Computed values

non-crystalline Hf₂Si₂O₅N₂, reaction Hf-O + H2O → Hf-OH + H-O of one molecule with one Hf-O bond, for a single Hf–O bond of 2.11 Å chosen as representative, the attacked Hf having 4 O and 2 N nearest neighbours and the leaving O having 1 Si and 2 Hf, at 97° and 100° to the bond | PBE0-D3(BJ) on r²SCAN+rVV10 geometries (remark: the same calculation in r2SCAN+rVV10 missed its lab check on reaction energies; a learned potential made the glass; other bonds change too; the search is unsure in glasses with a metal; the attacked bond doesn't fully break) | reaction energy (from the free gas and the empty glass, negative if favourable) 0.04 eV
Sn(NMe2)4 adsorbed on Ru(0001), with a quarter layer of O in hcp hollows (2×2), intact molecule, surface coverage 0.99 nm^-2 | r²SCAN+rVV10 (remark: at best metastable, as a reacted form is lower in r2SCAN+rVV10; a bond of the surface opens) | net Bader charge on the adsorbate -0.08 e | work function change on adsorption -0.98 eV
unimolecular decomposition WCl₃Br₂⁻ → Cl⁻ + WCl₂Br₂ in vacuum | ωB97M-V//ωB97X-D3(BJ) (remark: not checked against measurements) | dissociation energy at 0 K 2.71 eV
non-crystalline In-Zn oxide of metal composition In:Zn = 1:5, O atom (bonded to 1 In and 3 Zn; 3.15 Å from the defect) at interstitial H (charge -1; as H on metal; nearest metals Zn at 1.6 Å, Zn at 1.7 Å, Zn at 2.4 Å, Zn at 2.6 Å and Zn at 3.1 Å) | DFT-r2SCAN (remark: not checked against measurements; a learned potential made the glass; usually not the lowest form at this charge; without the cell's charged background, about 0.2 eV higher per unit of positive charge; with the core hole its sign may differ) | initial-state O 1s binding-energy shift (relative to its element's mean in the defect-free film) 0.02 eV | initial-state O 1s binding-energy shift (relative to the same atom without the defect) 0.30 eV
CFCOH on Rh(211) | detailed balance with unit sticking on r²SCAN+rVV10//rev-vdW-DF2 (remark: the same calculation in rev-vdW-DF2 missed its lab check on binding energies; the slab's lower magnetic state isn't used) | log10 of the desorption rate constant in s⁻¹ (200 °C) -36.3 | log10 of the desorption rate constant in s⁻¹ (300 °C) -26.7 | log10 of the desorption rate constant in s⁻¹ (400 °C) -20.0
the gas-phase ion-pair formation e⁻ + AlH2(AsH3) → AlH2⁻ + AsH3⁺ + e⁻ | CCSD(T)//ωB97X-D3(BJ) (remark: not checked against measurements) | thermochemical threshold energy at 0 K 9.00 eV
Al [Fm3̄m, No. 225], freestanding nanowire (growth direction [100], diameter 2.11 nm), 88 atoms per period | DFT-r2SCAN (remark: not checked against measurements) | excess energy over the bulk crystal (0 K) 0.220 eV/atom | excess energy per nominal surface area (0 K) 1.17 J/m²
the gas-phase reaction GaH2(NEtMe) → GaH + HNEtMe | transition-state theory on r²SCAN-D4//PBE0-D3(BJ) (remark: not checked against measurements) | log10 of the high-pressure rate constant in s⁻¹ (200 °C) -12.2 | log10 of the high-pressure rate constant in s⁻¹ (300 °C) -7.7 | log10 of the high-pressure rate constant in s⁻¹ (400 °C) -4.6
69° asymmetrical (7̄ 1̄ 4̄)//(1̄ 2̄ 3) grain boundary of CuAl₂ (θ phase) | r²SCAN + Landauer transport (remark: this method missed its lab check on pure metals' clean boundaries; a lower structure may exist) | specific resistance 0.847 fΩ m² | mean electron reflection probability (incident from the (-7 -1 -4) grain) 43.7 % | mean electron reflection probability (incident from the (-1 -2 3) grain) 46.4 % | Landauer conductance per area 0.5323 ×10¹⁵ S/m²
reaction TiCpCl* → Ti(Cp)* + Cl* on Al-terminated γ-TiAl(110) | harmonic transition-state theory on r²SCAN+rVV10//rev-vdW-DF2 (remark: the same calculation in rev-vdW-DF2 missed its lab check on barriers; the energy of spin polarization is rev-vdW-DF2's; the slab's lower magnetic state isn't used) | log10 of the forward rate constant in s⁻¹ (200 °C) 7.2 | log10 of the forward rate constant in s⁻¹ (300 °C) 8.2 | log10 of the forward rate constant in s⁻¹ (400 °C) 9.0 | log10 of the backward rate constant in s⁻¹ (300 °C, per site at unit coverages) 10.6
SiO₂ (amorphous, dried, strained and exposed Si, free OH: 1.4/nm²), O atom (bonded to C and Si) of intact adsorbed Si(nPr)(OMe)3, adsorbate coverage of 0.69 per nm² | HSE06 ΔSCF on r²SCAN+rVV10 geometries (remark: its lab check passed, but had no case like this; one small patch, and a learned potential made the glass; the surface is metastable, as it has a lower form) | core-level O 1s binding energy (from the vacuum level of the adsorbate-free surface, calibrated to one measured line) 538.44 eV | core-level O 1s binding-energy shift (relative to the substrate's own line) 0.28 eV
bare MgO(100), surface Mg atom (bonded to 5 O, and to F of the adsorbate; level with the adsorbate-free surface's top heavy atom; one of 2 alike) beside intact adsorbed CF2, coverage 0.71 per nm² | HSE06 ΔSCF on r²SCAN+rVV10 geometries (remark: its lab check passed, but had no case like this; at best metastable, as a reacted form is lower) | core-level Mg 2p3/2 binding-energy shift (relative to the substrate's own line) 1.11 eV
amorphous Ga-Zn oxide (Ga:Zn = 1:1), Ga atom (bonded to 5 O at 1.86 to 2.06 Å), defect-free, quenched sample 2 | LAK on r²SCAN geometries (remark: such values missed their lab check; a learned potential made the glass) | quadrupole coupling C_Q of ⁷¹Ga 24.0 MHz
V_O in a-InGaZnO₄ (cooling rate 3 K/ps), realization no. 5 of the 168-atom cell | HSE06 (relaxed in HSE06) + transition-state theory with r²SCAN prefactors (remark: a learned potential made the glass; not checked against measurements) | log10 of the defect's diffusivity in cm²/s (charge +2, at 100 °C) -23.1 | log10 of the defect's diffusivity in cm²/s (charge +2, at 200 °C) -18.4 | log10 of the defect's diffusivity in cm²/s (charge +2, at 300 °C) -15.3 | log10 of the defect's diffusivity in cm²/s (charge +2, at 400 °C) -13.2
gas-phase dissociative ionization e⁻ + GaMe2(SiCl3) → GaMe2 + SiCl3⁺ + 2 e⁻ | PBE0-D3(BJ)//ωB97X-D3(BJ) (remark: not checked against measurements) | thermochemical threshold energy at 0 K 10.99 eV
otherwise H-covered Si(001)-2×1, reaction CH3* + H* → CH4(g) (recombinative desorption) at facing atoms of two dimer rows (Ge-CH3 and Ge-H), 2.36 nm² cell | transition-state theory on HSE06-D3(BJ)//r²SCAN+rVV10 (remark: r2SCAN+rVV10 missed its lab check on barriers; a state with two lone dangling bonds may have a lower, spin-polarized form) | log10 of the rate constant of crossing the barrier in s⁻¹ (from the start of the path, 400 °C) -4.8 | log10 of the rate constant of crossing the barrier in s⁻¹ (from the start of the path, 600 °C) -0.7 | log10 of the rate constant of crossing the barrier in s⁻¹ (from the start of the path, 800 °C) 1.9 | log10 of the rate constant of crossing the barrier in s⁻¹ (from the start of the path, 1000 °C) 3.7
the gas-phase dissociative ionization e⁻ + YEtCl2 → YCl2 + C2H5⁺ + 2 e⁻ | CCSD(T)//ωB97X-D3(BJ) (remark: not checked against measurements) | thermochemical threshold energy at 0 K 10.91 eV
gaseous InMe(iBu), name: isobutyl(methyl)indium | binary-encounter-Bethe (BEB) theory on Hartree-Fock orbitals with an ωB97M-V threshold (remark: not checked against measurements) | total electron-impact ionization cross section at 50 eV 17.4 Å² | total electron-impact ionization cross section at 70 eV 18.3 Å² | total electron-impact ionization cross section at 100 eV 17.7 Å² | total electron-impact ionization cross section at 200 eV 14.1 Å² | total electron-impact ionization cross section at 500 eV 8.33 Å² | total electron-impact ionization cross section at 1000 eV 5.08 Å²
CCHCHCCCH₂CH₂CO on Ir(211) | rev-vdW-DF2 (remark: this method missed its lab check) | formation energy (against CH4(g), H2O(g) and H2(g)) 6.65 eV
isolated Ru adatom on 2 ML of pseudomorphic Ni on Cu(100) | DFT-PBEsol (remark: not checked against measurements; the added element's arrangement is assumed) | hopping diffusion barrier in the easiest direction 0.949 eV | barrier for exchange with a surface atom 0.679 eV
one antimony atom on an unsupported, defect-free monolayer of 1T-ZrS₂, transition state for permeation through the layer | r²SCAN+rVV10 | distance from the sheet's mid-plane 0.66 Å | Bader charge of Sb 0.28 e | Hirshfeld moment of Sb 0.18 μB | net spin moment 1 μB | shortest Sb-S distance 2.45 Å | shortest Sb-Zr distance 2.73 Å
CuAu-type GaInAs₂, C_As-Hᵢ, In and Ga in alternate (001) planes (the real alloy is mostly random), charge 0, atom: As with 2 Ga at 2.41 to 2.51 Å and 2 In at 2.65 to 2.66 Å, 3.4 Å from the defect | DFT-r2SCAN | Bader charge of As (ground state) -0.69 e | change in the Bader charge of As (from the perfect crystal) 0.00 e
solid Si3O2Cl8 (SMILES Cl[Si](Cl)(Cl)O[Si](Cl)(Cl)O[Si](Cl)(Cl)Cl), molecular crystal, space group Pnma, 4 formula units per primitive cell | rev-vdW-DF2 (remark: this method missed its lab check on differences between like compounds; probably too high, as the crystal has no thermal expansion or disorder; a very soft mode may overstate the entropy and pressure) | sublimation entropy at 298 K and 1 bar 220 J/(mol K)
the reaction Mo(N(CH3)2)4(g) + 2/3 Si3H8(g) → MoSi2(s) + 4 CH3NCH2(g) + 14/3 H2(g) | ωB97M(2) with measured sublimation enthalpies and rev-vdW-DF2's formation energy of the solid (remark: the same calculation in ωB97M-V missed its lab check) | reaction enthalpy at 298 K 0.31 eV
gas-phase dissociation MoO(NMe2) → Mo(NMe2) + O | ωB97M-V//ωB97X-D3(BJ) (remark: not checked against measurements) | bond dissociation energy at 0 K 6.55 eV
layered hexagonal AlN doped with 4.17 cat% B, held flat, in-plane cell vectors of the wurtzite phase's (0001) plane scaled by -3% biaxial strain, one special quasi-random Al₄₆B₂N₄₈ cell | DFT-r2SCAN (remark: not checked against measurements) | lattice constant a 2.993 Å | lattice constant c 4.895 Å
CuBe [Pm-3m], r2SCAN structure | DFT-r2SCAN | ballistic conductance per area (across the (001) plane) 1.14 ×10¹⁵ S/m² | ballistic conductance per area (across the (110) plane) 1.16 ×10¹⁵ S/m² | ballistic conductance per area (across the (111) plane) 1.23 ×10¹⁵ S/m²
bare TiN(100) versus hydroxylated monoclinic ZrO2(-111), with 4.5 bridging OH per nm², initial uptake of tetrakis(dimethylamido)zirconium after the inhibitor (dimethylamino)trimethylsilane (100 Pa; a layer with a one-molecule gap in each cell wherever it stays), 10 Pa precursor partial pressure | transition-state theory on rev-vdW-DF2//r²SCAN+rVV10 (no better than guessing on published processes) (remark: this method missed its lab check on sticking probabilities; first steps on ideal surfaces, not a film's selectivity; this approach missed its lab check on selectivity) | log10 of the uptake rate on TiN(100) over that on ZrO2 (150 °C) 8.6
Hf(NEtMe)4 adsorbed on bare Co(0001), intact molecule, surface coverage 0.68 nm^-2 | vdW-DF2 (remark: the same calculation in r2SCAN+rVV10 missed its lab check) | adsorption energy (negative if bound) -0.95 eV
alpha-quartz GeO₂ [P3₁21, No. 152], Cᵢ | DFT-r2SCAN | Bader charge of the C atom (defect charge +4) 2.35 e | Bader charge of the C atom (defect charge +2) 1.22 e | Bader charge of the C atom (defect charge 0) 0.46 e
InN (indium nitride), Hᵢ | HSE06 + a hydrogenic model with r²SCAN's band mass (remark: an unsure finite-size correction; this method missed its lab check) | transition level above valence band (+1/0) 0.68 eV | transition level below conduction band (+1/0) 0.00 eV
diamond cubic Si [Fd-3m], interstitial Be, net spin 0 μB at charge +2 and 1 μB at charge +1 | HISS | mass-weighted displacement ΔQ between the charge states (+2/+1) 3.78 amu^½ Å | largest displacement of an atom between the charge states (+2/+1) 1.17 Å